Crystal & Case & Theory & Remark & Integrated s spin density within the atom's PAW sphere [electrons] & Atomic p spin population (PAW sphere) [electrons] & l = 2 spin population in the atom's PAW augmentation sphere [electrons] \\
\hline
amorphous InGaZnO4 of low density (4.75 g/cm³) & In atom (neighbours O at 2.06, 2.09, 2.18, 2.20 and 2.23 Å; nearest metal Zn at 2.95 Å; 6.76 Å from the defect) at an O vacancy holding one H (charge 0; as H on metal; the missing O was bonded to 1 In, 1 Ga and 1 Zn; nearest metals In at 1.7 Å, Zn at 2.2 Å, Zn at 3.2 Å, In at 3.4 Å and Ga at 3.4 Å) & HSE06 on r2SCAN geometries & a learned potential made the glass; this form is never the stable one in HSE06 & 0.001 & 0.000 & 0.000 \\